DFT results

2H-WSe2 (P63/mmc) with 6.25% of the Se atoms replaced by S (2.0×10²¹ cm⁻³) (layered bulk, periodic dopants (q = 0), undoped r2SCAN+rVV10 cell, w/o SOC) was studied in r2SCAN on r2SCAN+rVV10 geometries (remark: not checked against measurements), where its EC at 0.25 of K→H minus E_CBM (undoped host) equals 0.255 eV, its change on doping in the energy of the conduction valley at 0.25 of the way from K to H relative to the band edge equals -0.037 eV, its K valley depth below the valence band maximum (undoped host) equals 0.225 eV and its doped-minus-undoped depth of the valence valley at K below the valence band edge equals 0.039 eV.
2H-MoSe2 (P63/mmc) with 6.25% of the Se atoms replaced by F (2.0×10²¹ cm⁻³) (bulk layered host, neutral dopants in periodic supercell geometry, lattice held at undoped r2SCAN+rVV10 values, site sym. m, w/o SOC) was studied in TASK on r2SCAN+rVV10 geometries (remark: not checked against measurements; another form is close in energy, and other methods may prefer it), where its EC at 0.25 of K→H minus E_CBM (undoped host) equals 0.033 eV, its change on doping in the energy of the conduction valley at 0.25 of the way from K to H relative to the band edge equals -0.115 eV, its K valley depth below the valence band maximum (undoped host) equals 0.329 eV and its doped-minus-undoped depth of the valence valley at K below the valence band edge equals 0.005 eV.
2H-WSe2 (space group P63/mmc) with Sb replacing 1% of the Se atoms (3.2×10²⁰ cm⁻³) (layered bulk, periodic dopants (q = 0), undoped r2SCAN+rVV10 cell, w/o SOC) was studied in r2SCAN on r2SCAN+rVV10 geometries (remark: not checked against measurements), where its EC at 0.25 of K→H minus E_CBM (undoped host) equals 0.255 eV, its change on doping in the energy of the conduction valley at 0.25 of the way from K to H relative to the band edge equals 0.005 eV, its K valley depth below the valence band maximum (undoped host) equals 0.225 eV and its doped-minus-undoped depth of the valence valley at K below the valence band edge equals -0.053 eV.